Calculated properties

[r²SCAN] monoclinic Rh3SiB in P21/m, No. 11: free-carrier plasma frequency = 2.73 eV, rms Fermi velocity ⟨v_F²⟩^(1/2) = 2.60 ×10⁵ m/s, product of electrical resistivity ρ and carrier mean free path λ = 18.3 ×10⁻¹⁶ Ω m², lowest free-carrier plasma energy = 2.49 eV, plasma frequency along the direction where it is highest = 2.89 eV, best-axis ρλ = 16.7 ×10⁻¹⁶ Ω m²
[r²SCAN+U] Ag5Cr2F12 in C2/m: net spin moment = 0.00 μB/atom
[r²SCAN] monoclinic Na3SiO3(OH)·H2O in P21/c, No. 14: shortest H–O distance = 0.99 Å, shortest Si–O distance = 1.61 Å, shortest Na–O distance = 2.29 Å
[r²SCAN+rVV10] triclinic C24H12Cl4N4O2S8 in P-1, No. 2: L* value = 47, CIE 1976 a* coordinate = -2, CIELAB b* = -4, chroma in the CIE L*a*b* colour space = 4
[r²SCAN] orthorhombic Y3MgAgAu2Al2 in Amm2, No. 38: number of electrons in occupied 3p states per Al atom = 2.6, EF-referenced center of mass of the occupied Al 3p partial DOS = -2.51 eV
[r²SCAN] Pt7InSb2 in I4/mmm: imaginary part of the interband dielectric function at 3 eV = 12, imaginary part of the interband dielectric function at 5 eV = 6.8
[r²SCAN] monoclinic Ba2MgGa3 in Cm, No. 8: ħω_p (intraband, unscreened) = 2.85 eV, minimum unscreened ħω_p over polarizations = 2.69 eV, lowest plasmon excitation energy = 10.79 eV, absorptance averaged over the solar spectrum in the opaque limit = 46 %, visible transmittance T_vis at a film thickness of 10 nm = 19 %, hyperbolic bandwidth = 0.00 eV
[r²SCAN] Sn4P3 in R-3m: L* value = 87, CIE 1976 a* coordinate = 1, CIELAB b* = -1, chroma in the CIE L*a*b* colour space = 2
[r²SCAN] tetragonal Y2TaNi9 in P4/mmm, No. 123: C11 = 247 GPa, C12 = 112 GPa, C13 = 114 GPa, C33 = 239 GPa, C44 = 85.0 GPa, C66 = 93.2 GPa
[r²SCAN] La2Cu3Si in Fmmm: ΔEf = -0.39 eV atom⁻¹
[r²SCAN+rVV10] tetragonal Rb2CuBr7 in I4/mmm, No. 139: shortest Cu–Br distance = 2.34 Å, Br–Br nearest-neighbor distance = 2.54 Å, shortest Rb–Br distance = 3.87 Å
[r²SCAN] orthorhombic LaNi2Al5 in Immm, No. 71: density of states at the Fermi level = 0.31 per eV per atom